DFT results

Li3MnCr2O6 (lithium manganese chromium oxide) (No. 2) was studied in r²SCAN+U, where its shear modulus equals 77 GPa and its Young's modulus equals 192 GPa. Within r²SCAN+rVV10, CsUF6 (cesium uranium fluoride) (No. 148) is found to have a shear modulus of 9 GPa and a Young's modulus of 22 GPa. HfFe intermetallic (No. 221) was studied in r2SCAN, where its shear modulus equals 85 GPa and its Young's modulus equals 216 GPa. Within r2SCAN, ZrCo4Ga3 intermetallic (No. 166) is found to have a shear modulus of 78 GPa and a Young's modulus of 202 GPa. BaGe4O9 (P321) was studied in r2SCAN, where its shear modulus equals 49 GPa and its Young's modulus equals 126 GPa. Within r2SCAN, Ca3Al2N4 (calcium aluminum nitride) (No. 19) is found to have a shear modulus of 76 GPa and a Young's modulus of 187 GPa. Ti7WAl24 (P4/mmm) was studied in r2SCAN, where its shear modulus equals 102 GPa and its Young's modulus equals 238 GPa. Within r²SCAN+rVV10, Sr3Ca2Bi3 intermetallic (No. 193) is found to have a shear modulus of 24 GPa and a Young's modulus of 58 GPa. Within r²SCAN+rVV10, Mg3Al14O24 (magnesium aluminum oxide) (No. 8) is found to have a shear modulus of 111 GPa and a Young's modulus of 281 GPa. Rb8Na intermetallic (No. 139) was studied in r²SCAN+rVV10, where its shear modulus equals 1 GPa and its Young's modulus equals 3 GPa. Within r2SCAN, Sc2SbTe (No. 194) is found to have a shear modulus of 41 GPa and a Young's modulus of 103 GPa. BiAs3 (bismuth arsenide) (No. 166) was studied in r2SCAN, where its shear modulus equals 13 GPa and its Young's modulus equals 35 GPa. TcIn7Hg16Ag8Se32 (No. 1) was studied in r²SCAN+rVV10, where its shear modulus equals 11 GPa and its Young's modulus equals 31 GPa. Within r2SCAN, CsBSe3 (No. 14) is found to have a shear modulus of 8 GPa and a Young's modulus of 20 GPa. Within r²SCAN+rVV10, FeMoO4 (iron molybdenum oxide) (No. 2) is found to have a shear modulus of 34 GPa and a Young's modulus of 90 GPa. Zr2RhAu3 intermetallic (No. 99) was studied in r2SCAN, where its shear modulus equals 36 GPa and its Young's modulus equals 100 GPa. Within r²SCAN+U, Y24Cu7FeO48 (yttrium copper iron oxide) (No. 2) is found to have a shear modulus of 68 GPa and a Young's modulus of 178 GPa. Within r²SCAN+rVV10, Y4Al2O9 (yttrium aluminum oxide) (No. 14) is found to have a shear modulus of 70 GPa and a Young's modulus of 182 GPa. In2BiTe (indium bismuth telluride) (No. 164) was studied in r²SCAN+rVV10, where its shear modulus equals 13 GPa and its Young's modulus equals 34 GPa. AlHf6N3 (aluminum hafnium nitride) (No. 11) was studied in r2SCAN, where its shear modulus equals 94 GPa and its Young's modulus equals 237 GPa. HfB12 (Fm-3m) was studied in r2SCAN, where its shear modulus equals 213 GPa and its Young's modulus equals 495 GPa. Within r²SCAN+rVV10, NaTlO2 (sodium thallium oxide) (No. 166) is found to have a shear modulus of 46 GPa and a Young's modulus of 119 GPa. Ti5V intermetallic (No. 38) was studied in r2SCAN, where its shear modulus equals 38 GPa and its Young's modulus equals 101 GPa. Within r2SCAN, Ti5Ga3 intermetallic (No. 193) is found to have a shear modulus of 87 GPa and a Young's modulus of 211 GPa.